Formula  Symmetry  Theory  Result
Te2AsPSe  C2/m  r²SCAN+D3(BJ)  crystallographic density Dx 5.744 g/cc; average nearest-neighbour interatomic distance 2.712 angstrom; cell parameter a 19.60 angstrom; unit cell dimension b 3.878 angstrom; c-axis lattice parameter 6.737 angstrom; ∠(a, c) of the conventional cell 96.56 °
La2GaAl  R3m  rVV10  crystallographic density Dx 5.642 g/cc; average nearest-neighbour interatomic distance 2.938 angstrom; cell parameter a 4.685 angstrom; mean distance between the lanthanum site and the 6 closest atoms 3.246 angstrom
CsKSiTe4Zn  #23  HSE  crystallographic density Dx 4.542 g/cc; average nearest-neighbour interatomic distance 2.805 angstrom; cell parameter a 7.065 angstrom; unit cell dimension b 8.871 angstrom; c-axis lattice parameter 9.052 angstrom; mean interatomic distance between cesium and its 10 nearest neighbouring atoms 3.773 angstrom
MoB3 (molybdenum triboride)  #166  r²SCAN  crystallographic density Dx 5.814 g/cc; average nearest-neighbour interatomic distance 1.872 angstrom; cell parameter a 5.208 angstrom; c-axis lattice parameter 9.365 angstrom; mean distance between the molybdenum site and the 12 closest atoms 2.336 angstrom
F3NO4Sn3  #146  r²SCAN  crystallographic density Dx 4.247 g/cc; average nearest-neighbour interatomic distance 1.767 angstrom; cell parameter a 11.29 angstrom; c-axis lattice parameter 5.219 angstrom; mean distance between the nitrogen site and the 4 closest atoms 1.574 angstrom
KO2Sb  #15  r²SCAN  crystallographic density Dx 4.249 g/cc; average nearest-neighbour interatomic distance 2.145 angstrom; cell parameter a 7.877 angstrom; unit cell dimension b 8.328 angstrom; c-axis lattice parameter 5.598 angstrom; ∠(a, c) of the conventional cell 124.8 °
LuZnGa3  I4mm  GGA-PBEsol  crystallographic density Dx 8.438 g/cc; average nearest-neighbour interatomic distance 2.546 angstrom; cell parameter a 4.091 angstrom; c-axis lattice parameter 10.57 angstrom; mean distance between the lutetium site and the 16 closest atoms 3.230 angstrom
AlIn2P2Se2  #12  r²SCAN  crystallographic density Dx 5.105 g/cc; average nearest-neighbour interatomic distance 2.581 angstrom; cell parameter a 11.88 angstrom; unit cell dimension b 3.809 angstrom; c-axis lattice parameter 6.940 angstrom; ∠(a, c) of the conventional cell 99.10 °
ordered Ga0.5Al0.5As  #25  r²SCAN  crystallographic density Dx 4.485 g/cc; average nearest-neighbour interatomic distance 2.454 angstrom; cell parameter a 4.014 angstrom; unit cell dimension b 12.04 angstrom; c-axis lattice parameter 5.665 angstrom; mean distance between the arsenic site and the 4 closest atoms 2.456 angstrom
Na2SSb2SeTe2  #1  r²SCAN  crystallographic density Dx 4.405 g/cc; average nearest-neighbour interatomic distance 2.721 angstrom; cell parameter a 6.256 angstrom; unit cell dimension b 6.285 angstrom; c-axis lattice parameter 7.416 angstrom; mean distance between the sodium site and the 5 closest atoms 3.140 angstrom
AtBr3Hg2  #8  r²SCAN+D3(BJ)  crystallographic density Dx 6.712 g/cc; average nearest-neighbour interatomic distance 2.539 angstrom; cell parameter a 26.97 angstrom; unit cell dimension b 4.587 angstrom; c-axis lattice parameter 7.048 angstrom; ∠(a, c) of the conventional cell 105.1 °
gold germanide (Au7Ge)  #225  r²SCAN  crystallographic density Dx 17.08 g/cc; average nearest-neighbour interatomic distance 2.922 angstrom; cell parameter a 8.265 angstrom; mean distance between the gold site and the 12 closest atoms 2.922 angstrom
HfZrSc2Ga4Sb4  I4mm  r²SCAN  crystallographic density Dx 7.136 g/cc; average nearest-neighbour interatomic distance 2.865 angstrom; cell parameter a 5.680 angstrom; c-axis lattice parameter 16.23 angstrom; mean interatomic distance between scandium and its 9 nearest neighbouring atoms 2.989 angstrom; mean interatomic distance between zirconium and its 9 nearest neighbouring atoms 2.962 angstrom
TaVPd10  C2/m  r²SCAN  crystallographic density Dx 12.01 g/cc; average nearest-neighbour interatomic distance 2.713 angstrom; cell parameter a 7.861 angstrom; unit cell dimension b 7.862 angstrom; c-axis lattice parameter 6.122 angstrom; ∠(a, c) of the conventional cell 108.7 °
KMg4As3  R-3m  HSE  crystallographic density Dx 2.969 g/cc; average nearest-neighbour interatomic distance 2.706 angstrom; cell parameter a 4.409 angstrom; c-axis lattice parameter 35.99 angstrom; first-shell ⟨d⟩ at the As site 2.727 angstrom
cesium calcium cadmium sulfide (Cs2CaCd2S4)  #12  r²SCAN  crystallographic density Dx 4.151 g/cc; average nearest-neighbour interatomic distance 2.787 angstrom; cell parameter a 16.05 angstrom; unit cell dimension b 4.238 angstrom; c-axis lattice parameter 8.142 angstrom; ∠(a, c) of the conventional cell 107.8 °